formula	space group	theory	result
PtAg2Ga8	C2/m	r²SCAN	interband ε2 (3 eV) 14; interband ε2 (5 eV) 4.4
Ag6BrCl5	P3m1	r2SCAN+rVV10 shifted to the HSE06 gap	refractive index at long wavelengths 1.96; electronic permittivity 3.86; refractive index at 589 nm 2.04; birefringence at long wavelengths 0.038; birefringence at 589 nm 0.065; onset of direct absorption at 1 per μm 2.54 eV
Sr2YPtO6	P21/c	r²SCAN	elastic constant (C44) 60.2 GPa; elastic constant (C55) 52.4 GPa; elastic constant (C66) 77.4 GPa; elastic constant (C15) -4.6 GPa; elastic constant (C25) 0.4 GPa; elastic constant (C35) 2.3 GPa
Rh3Cu	C2/m	r²SCAN	formation energy 0.04 eV/atom
Cr2Pd6Pt	Fmmm	r²SCAN	states at the Fermi level per eV per atom of its element (Cr 3d) 1.39; states at the Fermi level per eV per atom of its element (Pd 4d) 0.82; states at the Fermi level per eV per atom of its element (Pt 5d) 0.97
Rb2KH3	Immm	r2SCAN+rVV10	energy above hull 4 meV/atom; cohesive energy 1.88 eV/atom; density 2.37 g/cm³
LaBi5O9	Cm	r2SCAN+rVV10	density 8.96 g/cm³
KGaPH	P3m1	r²SCAN	volume 19.9 Å³/atom